{"formula": "ZrMo5", "sg": "P4/mmm", "xc": "r2SCAN", "V/N [Å^3/atom]": 16.6}